TASK run on O vacancy with added S near the amorphous HfO2/amorphous In3GaZn2O8 interface, 0.1 angstroms inside the HfO2 (amorphous) from interface 1 (remark: one site in one model; a metastable level in HSE06; the glass itself may hold the carrier; the defect moves or rebonds away from this site; includes a wider rearrangement of the stack; its depth differs with its charge; the same calculation in HSE06 missed its lab check) finished: thermodynamic charge-state transition energy (+4/+3) measured from the valence band top of amorphous In3GaZn2O8 = 0.98 eV
HSE06 run on interstitial oxygen near the interface between amorphous Al2O3 and the underlying amorphous In3GaZn2O8, 2.7 Å into the amorphous In3GaZn2O8 from interface 1, bonded to 1 In + 1 O + 1 Zn at charge +1, bonded to 2 Ga + 1 In at charge -2 (remark: one site in one model; one charge is only metastable; the glass itself may hold the carrier; the defect moves or rebonds away from this site; not converged with the cell's size; this method missed its lab check) finished: thermodynamic charge-state transition energy (0/-1) measured from the valence band top of amorphous In3GaZn2O8 = 2.34 eV, (0/-1) charge transition level below the CBM of amorphous In3GaZn2O8 = -0.07 eV, thermodynamic charge-state transition energy (0/-1) measured from the valence band top of amorphous Al2O3 = 2.17 eV, (0/-1) charge transition level below the CBM of amorphous Al2O3 = 3.27 eV